* Sr2AgGa3 (P-6m2): SevenNet-0 (machine-learned potential) elastic constant C44 10.84 GPa, Poisson's ratio (Hill) 0.374, longitudinal wave speed cL in a polycrystal 2.944 km s⁻¹, S-wave velocity of the polycrystalline material 1.323 km s⁻¹, θD from the mean sound velocity 148.5 K
* rhombohedral RbTlPb₂Cl₆ (No. 146): PET-MAD-S 1.6 (machine-learned potential) elastic constant C44 7.81 GPa, Poisson's ratio (Hill) 0.378, longitudinal wave speed cL in a polycrystal 2.489 km s⁻¹, S-wave velocity of the polycrystalline material 1.103 km s⁻¹, θD from the mean sound velocity 114.1 K